First-principles data

With DFT (r2SCAN), we obtain for a F_O-C_O pair in hafnium oxide HfO₂ (Pca2₁) (charge state +1, 3-fold coordinated O site, C1 symmetry) (remark: the structure may be metastable in r2SCAN) a bond length r(C–O) at the defect centre (96-site cell, one-point Brillouin-zone sampling) of 1.626 Å, a mean bond length d_F–Hf from the defect F to its 2 nearest Hf atoms (96-atom host supercell, 1×1×1 k-mesh) of 2.174 Å and a net integrated spin magnetization of 0 Bohr magnetons.
Calculations on a C atom (bonded to O and 2 C; one of 2 alike) of intact adsorbed acetylacetone (enol) on hydroxylated anatase TiO₂ (001) facet with 4.7 singly coordinated OH groups per nm² (coverage = 0.78/nm2) with r²SCAN+rVV10 (remark: the real surface's full reconstruction is left out) yield a bonded C–O distance of 1.28 Å, a length of the shortest carbon–carbon bond of 1.41 Å, an upper end of the C–C bond-length range of 1.49 Å and a perpendicular height above the outermost heavy atom of the adsorbate-free substrate of 1.4 Å.
With r²SCAN+rVV10, we obtain for a C atom (in CO; bonded to O, and to 3 Pt of the surface; one of 2 alike) of the adsorbed product of the step W(CO)5* → W(CO)4* + CO* (earlier: W(CO)6 dissociates at its bond to CO) on clean Pt(111) (coverage = 0.94/nm2) (remark: the program warned about the relaxation's electronic state; the product may have lower forms) a bonded C–O distance of 1.18 Å, a distance from C to the nearest surface Pt atom of 2.08 Å, a distance from C to the farthest surface Pt atom bonded to it of 2.10 Å and a perpendicular height above the outermost heavy atom of the adsorbate-free substrate of 1.4 Å.
With r²SCAN+rVV10, we obtain for a C atom (in CO; bonded to O, and to 3 Cu of the surface) of the adsorbed product of the step W(CO)6 → W(CO)5* + CO* on clean Cu(111) (coverage = 1.14/nm2) (remark: the product may have lower forms) a bonded C–O distance of 1.16 Å, a distance from C to the nearest surface Cu atom of 2.02 Å, a distance from C to the farthest surface Cu atom bonded to it of 2.04 Å and a perpendicular height above the outermost heavy atom of the adsorbate-free substrate of 1.5 Å.